[PBEsol ΔSCF on r2SCAN+rVV10 geometries] pristine Cu(111), surface Cu atom (bonded to 9 Cu, and to Si of the adsorbate; level with the adsorbate-free surface's top heavy atom; Cu-Cu 2.49 to 2.56 Å, Cu-adsorbate Si 2.33 Å) beside reacted SiH3(NiPr2) (split into C6H16NSi (on Cu) and H (on Cu)), coverage 1.14 per nm² (remark: its lab check passed, but had no case like this; other products may be lower): E_B(Cu 2p3/2) (E_F = 0, calibrated to one experimental line) = 933.06 eV, Cu 2p3/2 core-level shift with respect to the substrate line = 0.25 eV